* Rb2PdF3Cl [Amm2], (110) surface, 8.9 Å film: DFT (PBEsol) surface formation energy 0.23 J m⁻²
* Ti5Nb2 [C2/c], (001) surface, 10.7 Å film: MACE-MPA-0 (machine-learned potential) (remark: doubtful: the cells may differ in a second way, such as a distortion that only some of them made, so their differences needn't come from the stated change) surface formation energy 1.93 J m⁻²
* Cs2TcBr6 [Fm-3m], (111) surface, 12.1 Å film: MACE-MPA-0 (machine-learned potential) surface formation energy 0.06 J m⁻²
* C5 Ta3 Ti1 V1(110) slab [I4mm], 8.7 Å thick film: DFT (r2SCAN) surface formation energy 1.56 J m⁻²
* Ag2 Cd1 Se2 Si1 Te2(110) slab [Fmm2], 12.1 Å thick film: DFT (LDA) (remark: doubtful: it includes the strain energy of another functional's geometry) surface formation energy 0.56 J m⁻²
* BaAgBiSe3 [P21/m], (010) surface, 4.3 Å film: SCAN+rVV10 (remark: doubtful: it includes the strain energy of another functional's geometry) surface formation energy 0.51 J m⁻²
* In3 Se1(11-20) slab [R-3m], 5.9 Å thick film: DFT (PBEsol) surface formation energy 0.38 J m⁻²
* Cr1 N1 Ti1(100) slab [P4/nmm], 4.4 Å thick film: DFT (PBEsol) (remark: doubtful) surface formation energy 3.30 J m⁻²